Cd5S3Se3Zn (space group R3)
functional: DD-PBE0
calculated widest band gap in the vicinity of the Fermi level: 1.802 eV
calculated HOMO-LUMO gap: 1.802 eV

intermetallic VPd5Cu4 (space group P4/mmm), (101) surface plane, 11.8 Å thick film
functional: EV93
density of states N(E) averaged over approximately E_F ± 0.2 eV: 0.619 states/eV per atom
electron spin polarization in an energy window around E_F: 12.57 %
maximum site-projected spin moment: 1.555 μ_B

ordered PtS0.25Se1.75 (space group P3m1), Sb-on-Pt substitution (site 4 of 4), 1 of 12 replaced
functional: HSE06+D3(BJ)
remark: doubtful: it relaxed to a cell whose proportions differ from the given one's by over 8%
ΔE_sub: 1.27 eV

TlSe-type indium monotelluride
functional: DFT (r2SCAN)
cell length a: 8.607 Å
c lattice constant: 7.211 Å
expt.: a = 8.437, c = 7.139 Å (TlSe type, tetragonal)

TaC (space group P-62m)
functional: rVV10
density of states N(E) averaged over approximately E_F ± 0.4 eV: 0.577 states/eV per atom

ReS4Se4W3 (space group Pmm2), neutral antisite S on the Se sublattice (site 2 of 2), 24 atoms per supercell
functional: r2SCAN+rVV10
mean outward displacement of first-shell atoms from the defect site: -0.021 Å
maximum host-atom displacement: 0.023 Å

intermetallic Mo3Ga4 (space group Immm)
functional: DFT (PBEsol)
density of states N(E) averaged over approximately E_F ± 0.4 eV: 0.571 states/eV per atom

intermetallic Fe4Co5 (space group I4/mmm), (110) surface plane, 11.9 Å thick film
functional: DFT-LDA
net magnetization: 2.15 Bohr magnetons per atom

intermetallic TiPd2 (space group I4/mmm), Cd-on-Ti substitution, 1 of 9 replaced
functional: MS-PBEl
remark: doubtful: it includes the strain energy of another functional's geometry
ΔE_sub: 1.53 eV

LiSnPbCl5 (lithium tin lead chloride) (space group P1)
functional: hybrid DFT (HSE06)
remark: doubtful: it includes the strain energy of another functional's geometry
mixing enthalpy with respect to P1 LiSn2Cl5 and P1 LiPb2Cl5: -2.207 meV atom⁻¹

Sc2BiS (scandium bismuth sulfide) (space group R-3m), (11-20) surface plane, 3.8 Å thick film
functional: r2SCAN+SOC
work function Φ: 3.61 eV

ordered MgAl0.5Ga1.5Te4 (space group C2)
functional: hybrid DFT (HSE06)
effective mass of electrons: 0.50 m_e

Ag2CuTiS4 (space group I-42m), neutral Ti vacancy, 40-atom cell
functional: DFT (r2SCAN)
mean outward displacement of first-shell atoms from the defect site: -0.378 Å
maximum host-atom displacement: 0.435 Å

NO2Ti6 (space group P-31m), (11-20) surface plane, 7.7 Å thick film
functional: DFT (r2SCAN)
surface energy γ: 2.78 J m-2

ordered Hg0.2Zn0.8S0.2Te0.8 (space group Cm), neutral Zn vacancy (next to 4 Te), 30 atoms per supercell
functional: DFT (PBEsol)
calculated widest band gap in the vicinity of the Fermi level: 0.594 eV
calculated HOMO-LUMO gap: 0.000 eV

Hf3Se (space group Cmcm), Zr substituting for Hf (15-fold site), 1 in 18
functional: optB88-vdW
remark: doubtful: it includes the strain energy of another functional's geometry
ΔE_sub: -0.22 eV